When OH(ads) on (Al,Rh)-terminated RhAl(110) with Al(CH3)(ads) already present at 5.9 nm⁻² (supercell area of 1.01 nm²) is calculated with rev-vdW-DF2 (remark: the surface itself rearranges), the smallest bond length between O of the adsorbate and Al of the surface is 1.78 angstrom and the oxygen–hydrogen bond length in the adsorbate is 0.97 angstrom.

We ran rev-vdW-DF2 on CH3O on the Al-terminated (10-11) surface of Ni2Al3 and found that its smallest bond length between O of the adsorbate and Al of the surface is 1.93 angstrom, its longest C-H bond length in the adsorbate is 1.11 angstrom and its carbon–oxygen bond length in the adsorbate is 1.44 angstrom.